First-principles data

* (110) Zn2HgS3 surface in No. 36, 7.6 Å film: GGA-PBEsol electron affinity 4.18 eV
* (010) AlWO4 surface in No. 65, 6.6 Å film: LDA density of states N(E) averaged over approximately E_F ± 0.2 eV 0.443 states/eV per atom
* Nb2CrMn in Fm-3m: PET-OMat-S (machine-learned potential) (remark: without LO-TO splitting) highest Γ-point phonon frequency 255 cm-1
* In2MnZnF6 in Fm-3m, Sb substituting for Mn, 1 in 4: GGA-PBEsol (remark: doubtful: the moment doesn't fit the electron count, so bands are partly filled on this k-mesh) cell spin magnetic moment 14.4 Bohr magnetons, maximum atom-resolved spin moment 4.312 Bohr magnetons